- Al7BN8 (Cm), interstitial Mo atom, chemically ordered alloy: r2SCAN with HSE06 band edges (remark: a lower state may be missing; less sure for a partly filled d or f shell; the carriers may be the host's own; a charge may not be stable; the host's gap may be too narrow) ε(-1/-2) − E_v 4.70 eV, E_c − ε(-1/-2) 0.39 eV
- Mo(NH3)P(PF3) adsorbed on Mo/N-terminated β-Mo2N(001): r2SCAN+rVV10//rev-vdW-DF2 (remark: the same calculation in rev-vdW-DF2 missed its lab check; some starts fell apart, so it may be short-lived) energy of formation from Mo(s), HF(g), PH3(g), NH3(g) and H2(g) -5.62 eV
- (101) face of α-cristobalite SiO2 bearing 2.4 –OSi(CH3)3 and 2.4 –OH groups per square nanometer, band of the antisymmetric deformation of CH3 bonded to Si (10 modes per cell) at the reacting site after the step O-H* + SiMe3(NMe2) → O-SiMe3* + HNMe2, 1.6 nm² per periodic cell: r2SCAN+rVV10 (remark: not checked against measurements; one of several forms of this termination; the product may have lower forms) out-of-plane IR intensity per cell 7.8 km/mol
- amorphous InZnO_x (In/Zn = 2/1), O atom (bonded to 3 In at 2.05 to 2.16 Å), pristine structure from quench run 8: r²SCAN (remark: such values missed their lab check; a learned potential made the glass) electric quadrupole coupling constant C_Q of the O-17 nucleus 6.03 MHz, η_Q 0.23
- interstitial Sc impurity in carbon-doped silicon oxide (SiCOH) with 2 CH3 per 3 Si, charge q = +2, E_F − E_VBM = E_g/2, mean of the per-cell minimum-energy sites: r2SCAN+rVV10 on r2SCAN geometries (remark: not checked against measurements; the glass is a bond-switching model) E_sol (ref. bulk Sc) 0.61 eV, formation energy with μ_Sc set to the energy of an isolated Sc atom -3.59 eV
- gas-phase dissociation CrCpF → CrF + Cp: B2GP-PLYP-D3(BJ)//ωB97X-D3(BJ) (remark: not checked against measurements) bond dissociation energy at 0 K 3.29 eV
- amorphous indium gallium zinc oxide with an atomic ratio of In:Ga:Zn = 1:3:6, Ga atom (bonded to 4 O; 3.41 Å from the defect) at interstitial H (charge -1; as a hydroxyl; nearest metals Zn at 2.5 Å, Zn at 2.6 Å, In at 2.7 Å, In at 2.8 Å and In at 3.1 Å): r²SCAN (remark: not checked against measurements; a learned potential made the glass; metals trap two of the electrons, and in HSE06 such forms are almost never as stable as charge +1; without the cell's charged background, about 0.2 eV higher per unit of positive charge; with the core hole its sign may differ) initial-state Ga 1s core-level binding energy shift relative to the Ga average in the defect-free film 0.28 eV, initial-state Ga 1s core-level shift (CLS) from the same atom's binding energy in the pristine structure -0.07 eV
- In2O3 in the amorphous phase, In atom (bonded to 5 O; 3.40 Å from the defect) at interstitial H (charge -1; as a hydroxyl; nearest metals In at 2.5 Å, In at 2.6 Å, In at 2.8 Å, In at 2.8 Å and In at 3.0 Å): r²SCAN (remark: not checked against measurements; a learned potential made the glass; it may ionize in a larger cell; metals trap two of the electrons, and in HSE06 such forms are almost never as stable as charge +1; includes a lasting rearrangement of the glass; without the cell's charged background, about 0.2 eV higher per unit of positive charge; with the core hole its sign may differ) initial-state In 1s core-level binding energy shift relative to the In average in the defect-free film -0.06 eV, initial-state In 1s core-level shift (CLS) from the same atom's binding energy in the pristine structure 0.15 eV